DFT results

At the WC level, W2Al5 in P4/mbm shows a computed band gap of 0.00 eV.
According to PBEsol, AuIn₃ in Pmmn has a computed band gap of 0.00 eV.
According to HSE06, TiV₄Cr in C2/m has a computed band gap of 0.00 eV.
At the r2SCAN level, BaPt2Sb2 in C2/m shows a computed band gap of 0.00 eV. Experiment gives BaPt2Sb2 (C2/m) a band gap of 0 eV (monoclinic variant of CaBe2Ge2 type, a metal, no gap).
At the HSE06 level, InGa₃AlP₅ in Cm shows a computed band gap of 2.14 eV.
According to HISS, HfTaW₂Si₂(110) surface in Fmm2 (4.4 Å thin film) has a computed band gap of 0.00 eV.
At the PBEsol+DMFT level, V₃N₂(0001) surface in R3̄c (7.1 Å thin film) shows a computed band gap of 0.00 eV.
At the r2SCAN level, LaAuPH in P3m1 shows a computed band gap of 0.50 eV.
At the optB88-vdW level, a (11-20) film of PdAuSnSb (about 8 Å thick, with In for the outermost Sn) shows a computed band gap of 0.00 eV.
At the PBEsol level, PdZrAs₂ in P4/nmm shows a computed band gap of 0.00 eV.
At the r2SCAN level, Ti₃Ir₃Si₂Ge in P6̄ shows a computed band gap of 0.00 eV.
According to B3LYP, Ag₂CdSiS₂Se₂ in Fmm2 has a computed band gap of 1.87 eV.